DFT results

Crystal, System, Functional, Remark, Result
a-Si3N4 with an areal density of 4.3 per nm² for NH2 and 4.3 per nm² for NH, "reaction [C5H7O2]* + MoO2Br2 → Br* + [C5H7O2]MoO2Br at a full inhibitor layer of acetylacetone (enol) (bound by Hacac + NH2* → C5H7O2* + NH3; 3.4 per nm²), in-plane cell area 1.16 nm²", r2SCAN+rVV10, one patch of a glass that a learned potential made; the slab has a lower form, reacting Mo–O bond distance at the saddle point 2.46 angstrom; reacting Br–Si bond distance at the saddle point 2.64 angstrom; reacting Mo–Br bond distance at the saddle point 2.57 angstrom; reacting O–Si bond distance at the saddle point 2.40 angstrom
a-Al2O3 with an OH site density of 7.2 sites/nm², "reaction MoCl5 → MoCl4* + Cl* at a full inhibitor layer of benzotriazole (bound by benzotriazole + OH* → C6H4N3* + H2O; 3.6 per nm²), less one molecule per cell,, in-plane cell area 1.11 nm²", r2SCAN+rVV10, an unconfirmed saddle; one patch of a glass that a learned potential made; the slab has a lower form, reacting Mo–O bond distance at the saddle point 1.99 angstrom; reacting Cl–Al bond distance at the saddle point 2.45 angstrom; reacting Mo–Cl bond distance at the saddle point 2.55 angstrom; reacting O–Al bond distance at the saddle point 2.10 angstrom
amorphous SiO2 with 4.1 OH per nm², "reaction [C5H7O2]* + MoO2Cl2 → Cl* + [C5H7O2]MoO2Cl* at a full inhibitor layer of acetylacetone (enol) (bound by Hacac → C5H7O2* + H*; 0.7 per nm²), 1.45 nm² cell", r2SCAN+rVV10, one patch of a glass that a learned potential made; the slab has a lower form, reacting Mo–O bond distance at the saddle point 1.96 angstrom; reacting Cl–Si bond distance at the saddle point 2.29 angstrom; reacting Mo–Cl bond distance at the saddle point 3.36 angstrom; reacting O–Si bond distance at the saddle point 2.60 angstrom